Calculated properties

Al₄PtCo₅La₂ [Cmmm] by PET-OMat-S (machine-learned potential) (remark: doubtful: the cell and its end members may not have kept one structure) → energy of mixing from LaPt3Al2 and LaCo3Al2 in the P6/mmm structure -19.20 meV/atom
Al₂PtCo₂La [Cccm] by WC (remark: doubtful: it includes the strain energy of another functional's geometry) → energy of mixing from LaPt3Al2 and LaCo3Al2 in the P6/mmm structure -27.52 meV/atom